Zr2Ti2CN3 (R-3m), +0.75% biaxial strain in the (0001) plane / WC / average DOS within approximately ±0.2 eV of the Fermi level: 0.347 states/eV per atom
L10 PdHg, biaxially strained by +4.5% in the (001) plane / WC / average DOS within approximately ±0.2 eV of the Fermi level: 0.418 states/eV per atom / avg. Fermi velocity v<sub>F</sub>: 7.861 10⁵ m/s / average in-plane normal stress (+ tensile, − compressive): 1.208 GPa
V<sub>3</sub>RuCo<sub>2</sub>Si<sub>3</sub> (Imm2, no. 44) / PW91 / average DOS within approximately ±0.2 eV of the Fermi level: 0.513 states/eV per atom
HfSiGe<sub>2</sub> (P-4m2, no. 115) / WC / average DOS within approximately ±0.2 eV of the Fermi level: 0.470 states/eV per atom / avg. Fermi velocity v<sub>F</sub>: 3.184 10⁵ m/s
NiCuSi<sub>4</sub> (P4/mmm, no. 123), at 6 GPa / revTPSS (remark: doubtful) / average DOS within approximately ±0.2 eV of the Fermi level: 0.351 states/eV per atom
HfSnSe<sub>2</sub>Te<sub>2</sub>, two-dimensional (2D) nanosheet, under an in-plane biaxial strain of -3% / r²SCAN / average DOS within approximately ±0.2 eV of the Fermi level: 0.232 states/eV per atom
CoFePdNi<sub>5</sub> (P4/mmm, no. 123) / PW91 / average DOS within approximately ±0.2 eV of the Fermi level: 1.314 states/eV per atom / spin polarization near E<sub>F</sub>: -77.72 % / largest atomic spin magnetic moment: 2.963 μB
hcp Mg (P6<sub>3</sub>/mmc, no. 194) / RPBE / average DOS within approximately ±0.2 eV of the Fermi level: 0.438 states/eV per atom / avg. Fermi velocity v<sub>F</sub>: 9.322 10⁵ m/s
Nb<sub>2</sub>Se<sub>5</sub> (I4/mmm, no. 139) / GGA-PBEsol / average DOS within approximately ±0.2 eV of the Fermi level: 0.549 states/eV per atom
Ni2GeSi (Pmc21), -1% biaxial strain in the (010) plane / GGA-PBE / average DOS within approximately ±0.2 eV of the Fermi level: 0.286 states/eV per atom / strain energy: 2.277 meV per atom / average in-plane normal stress (+ tensile, − compressive): -2.720 GPa
ZrTaCSi (R3m) / GGA-PBEsol / average DOS within approximately ±0.2 eV of the Fermi level: 0.610 states/eV per atom / avg. Fermi velocity v<sub>F</sub>: 4.271 10⁵ m/s
PtCuSn<sub>2</sub> (P-3m1, no. 164) / WC / average DOS within approximately ±0.2 eV of the Fermi level: 0.370 states/eV per atom / avg. Fermi velocity v<sub>F</sub>: 9.408 10⁵ m/s / polycrystalline shear modulus in the Voigt-Reuss-Hill approximation: 35.08 GPa / Hill-averaged Young's modulus: 95.29 GPa / elastic constant C<sub>11</sub>: 138.4 GPa / elastic constant C<sub>12</sub>: 102.9 GPa
SrSnNbTiO6 (F-43m), at 2.5 GPa / GGA-PBE / average DOS within approximately ±0.2 eV of the Fermi level: 0.263 states/eV per atom
ZrTiSi<sub>2</sub> (Pmc2<sub>1</sub>, no. 26) / LDA / average DOS within approximately ±0.2 eV of the Fermi level: 0.300 states/eV per atom
Au3Cu3Bi2 (Amm2) / LDA / average DOS within approximately ±0.2 eV of the Fermi level: 0.356 states/eV per atom
TaAl (P4/mmm, no. 123), +2% [001] uniaxial strain, lateral dimensions fixed / revPBE (remark: doubtful) / average DOS within approximately ±0.2 eV of the Fermi level: 0.348 states/eV per atom
W<sub>3</sub>Mo (P2/m, no. 10) / WC / average DOS within approximately ±0.2 eV of the Fermi level: 0.480 states/eV per atom / avg. Fermi velocity v<sub>F</sub>: 7.392 10⁵ m/s
1H-CaAlSi (P-6m2, no. 187), biaxially strained by +1.5% in the (0001) plane / PBE+rVV10L / average DOS within approximately ±0.2 eV of the Fermi level: 0.340 states/eV per atom / avg. Fermi velocity v<sub>F</sub>: 6.698 10⁵ m/s / strain energy: 5.989 meV per atom / average in-plane normal stress (+ tensile, − compressive): 2.839 GPa
TiSSe, two-dimensional (2D) nanosheet / GGA-PBEsol / average DOS within approximately ±0.2 eV of the Fermi level: 0.208 states/eV per atom
W<sub>2</sub>S<sub>3</sub>Se (P3m1, no. 156) / optB88-vdW (remark: doubtful) / average DOS within approximately ±0.2 eV of the Fermi level: 0.349 states/eV per atom
SnSb7 (R-3) / LDA / average DOS within approximately ±0.2 eV of the Fermi level: 0.435 states/eV per atom
RuSi<sub>2</sub> (Fm-3m, no. 225), with the lattice vectors of NiSi<sub>2</sub> / LDA / average DOS within approximately ±0.2 eV of the Fermi level: 0.646 states/eV per atom / avg. Fermi velocity v<sub>F</sub>: 6.145 10⁵ m/s
LaZnSn (Ima2, no. 46) / AM05 / average DOS within approximately ±0.2 eV of the Fermi level: 0.550 states/eV per atom
Fe2PtNi (Cmmm) / LAK / average DOS within approximately ±0.2 eV of the Fermi level: 0.587 states/eV per atom / avg. Fermi velocity v<sub>F</sub>: 4.863 10⁵ m/s / spin polarization near E<sub>F</sub>: -58.64 % / largest atomic spin magnetic moment: 3.169 μB
Ta4VN5 (P-6m2), +0.8% biaxial strain in the (0001) plane / GGA-PBE / average DOS within approximately ±0.2 eV of the Fermi level: 0.071 states/eV per atom
Ga2PSb (R3m), on the lattice of Ga2PAs / GGA-PBE (remark: doubtful) / average DOS within approximately ±0.2 eV of the Fermi level: 0.030 states/eV per atom
Mn2Ag4GaSi (R-3m) / LDA / average DOS within approximately ±0.2 eV of the Fermi level: 0.341 states/eV per atom / spin polarization near E<sub>F</sub>: -14.39 % / largest atomic spin magnetic moment: 3.995 μB
HfZrTiN<sub>3</sub> (P3m1, no. 156), under uniaxial strain of +1% in the [0001] direction / LAK / average DOS within approximately ±0.2 eV of the Fermi level: 0.347 states/eV per atom
HfTaSi (Amm2, no. 38), under uniaxial strain of +3% in the [010] direction / r²SCAN / average DOS within approximately ±0.2 eV of the Fermi level: 0.675 states/eV per atom
fluorite-type NiSi<sub>2</sub> / GGA-PBE / average DOS within approximately ±0.2 eV of the Fermi level: 0.298 states/eV per atom / avg. Fermi velocity v<sub>F</sub>: 6.977 10⁵ m/s / polycrystalline shear modulus in the Voigt-Reuss-Hill approximation: 47.20 GPa / Hill-averaged Young's modulus: 127.2 GPa / elastic constant C<sub>11</sub>: 176.8 GPa / elastic constant C<sub>12</sub>: 119.6 GPa
PtNi3GeSi3 (Pm), at 9 GPa / r²SCAN / average DOS within approximately ±0.2 eV of the Fermi level: 0.264 states/eV per atom
Au<sub>2</sub>Sb (Fd-3m, no. 227) / WC / average DOS within approximately ±0.2 eV of the Fermi level: 0.271 states/eV per atom